* thermal atomic layer deposition of Ir on Ir(111) from IrCl(CO)3 and (CH3)2NNH2, with IrCl(CO)3 dosed first, doses: 10 Pa for 2 s then 100 Pa for 10 s, with 5 s purges: a mean-field microkinetic model on optB88-vdW//rev-vdW-DF2 (worse than guessing on published processes) (remark: this model missed its lab check; the model has no sink for the precursor's carbon, so any that stays limits growth; unlimited, CVD-like growth from an endless supply of gas, with solid C favoured) net growth per cycle (GPC) of Ir at 300 °C 29 atoms/nm², net growth per cycle (GPC) of Ir at 400 °C 1500 atoms/nm²